crystal; symmetry; case; theory; remark; result
ZnTiHf; #129; -; optB88-vdW; -; average DOS within approximately ±0.2 eV of the Fermi level 1.010 states/eV per atom
InCo₂Hf; #225; -; GGA-PBEsol; -; "average DOS within approximately ±0.2 eV of the Fermi level 0.417 states/eV per atom; average band velocity magnitude at EF 3.861 10⁵ m/s; spin polarisation of the electronic states near the Fermi level 64.29 %; highest spin magnetic moment among all atomic sites 0.608 μB"
RuZr₂Ta₂; #139; -; r2SCAN-L; -; average DOS within approximately ±0.2 eV of the Fermi level 1.022 states/eV per atom
Al₃ZnSr₂; #8; -; HSE06 hybrid DFT; -; average DOS within approximately ±0.2 eV of the Fermi level 0.325 states/eV per atom
TlGaPAs; R3m; -; r2SCAN meta-GGA; -; average DOS within approximately ±0.2 eV of the Fermi level 0.025 states/eV per atom
AuLaSb₂; #129; -; AM05; -; average DOS within approximately ±0.2 eV of the Fermi level 0.285 states/eV per atom
NiCu3; Cmmm; -; AM05; -; "average DOS within approximately ±0.2 eV of the Fermi level 0.537 states/eV per atom; average band velocity magnitude at EF 4.702 10⁵ m/s; ΔE relative to I4/mmm -3.85 meV per atom"
MnTiTa; #74; -; vdW-DF3-opt1; -; average DOS within approximately ±0.2 eV of the Fermi level 0.755 states/eV per atom
SnIn₄; #12; (001) plane strained biaxially by +1.5%; GGA-PBEsol; -; "average DOS within approximately ±0.2 eV of the Fermi level 0.453 states/eV per atom; avg. in-plane stress (+ = tension) 1.287 GPa"
AlMoTi₂N₂; #44; P = 12 GPa; DFT-LDA; -; average DOS within approximately ±0.2 eV of the Fermi level 0.609 states/eV per atom
Pd₂Mn₃; #123; -; optB88-vdW+SOC; "not the ground state; doubtful"; "average DOS within approximately ±0.2 eV of the Fermi level 0.797 states/eV per atom; highest spin magnetic moment among all atomic sites 3.764 μB; maximum absolute local orbital moment 0.028 μB"
GaFeGe; #216; -; DFT-LDA; -; "average DOS within approximately ±0.2 eV of the Fermi level 0.807 states/eV per atom; average band velocity magnitude at EF 4.375 10⁵ m/s"
ZnAu₂Pt; #99; -; r2SCAN meta-GGA; -; "average DOS within approximately ±0.2 eV of the Fermi level 0.280 states/eV per atom; average band velocity magnitude at EF 10.50 10⁵ m/s; direction-averaged ωp 7.380 eV; intraband plasma energy for polarisation parallel to the basal plane 7.122 eV; Drude plasma energy ħω_p along the c axis 7.870 eV; ρ0λ averaged over transport directions 10.19 10⁻¹⁶ Ω m²"
ReTiSSe₃; #156; -; rVV10; -; "average DOS within approximately ±0.2 eV of the Fermi level 0.712 states/eV per atom; spin polarisation of the electronic states near the Fermi level 37.73 %; Hill shear modulus 18.24 GPa; isotropic Young's modulus in the Voigt–Reuss–Hill (VRH) scheme 48.60 GPa; elastic stiffness coefficient c11 105.7 GPa; elastic stiffness coefficient c12 67.19 GPa"
Ti2W3; R-3m; +3% biaxial strain in the (0001) plane; DFT-LDA; -; "average DOS within approximately ±0.2 eV of the Fermi level 1.168 states/eV per atom; energy relative to the unstrained structure 26.15 meV per atom; avg. in-plane stress (+ = tension) 9.200 GPa"
BaAgO2; Cmmm; -; SG4; -; average DOS within approximately ±0.2 eV of the Fermi level 0.455 states/eV per atom
Cu₂NiAg; #25; -; HSE06 hybrid DFT; -; "average DOS within approximately ±0.2 eV of the Fermi level 0.277 states/eV per atom; average band velocity magnitude at EF 8.164 10⁵ m/s"
Pb7Sn3; C2/m; -1% biaxial strain in the (001) plane; HSE06 hybrid DFT; -; "average DOS within approximately ±0.2 eV of the Fermi level 0.456 states/eV per atom; energy relative to the unstrained structure 1.365 meV per atom; avg. in-plane stress (+ = tension) -0.701 GPa"
TaNb₂TiC₄; #47; -; r2SCAN-L; -; average DOS within approximately ±0.2 eV of the Fermi level 0.356 states/eV per atom
Ba2ZrFeO6; Fm-3m; -; HSE06 hybrid DFT; -; "average DOS within approximately ±0.2 eV of the Fermi level 0.125 states/eV per atom; spin polarisation of the electronic states near the Fermi level 100 %; highest spin magnetic moment among all atomic sites 3.778 μB"
SnAg₂Cu₂Sb; #99; -; GGA-PBEsol; -; "average DOS within approximately ±0.2 eV of the Fermi level 0.300 states/eV per atom; Hill shear modulus 32.19 GPa; isotropic Young's modulus in the Voigt–Reuss–Hill (VRH) scheme 87.16 GPa; elastic stiffness coefficient c11 129.1 GPa; elastic stiffness coefficient c12 76.43 GPa; elastic stiffness coefficient c13 81.09 GPa"
epsilon-Fe2N-type divanadium carbide; -; -; AM05; -; average DOS within approximately ±0.2 eV of the Fermi level 0.535 states/eV per atom
cubic FeBaO₃; -; P = 6 GPa; r2SCAN meta-GGA; -; "average DOS within approximately ±0.2 eV of the Fermi level 0.141 states/eV per atom; spin polarisation of the electronic states near the Fermi level 44.68 %; highest spin magnetic moment among all atomic sites 3.349 μB"
Ni₂HfSi₂; #139; P = 5 GPa; HSEsol; -; average DOS within approximately ±0.2 eV of the Fermi level 0.329 states/eV per atom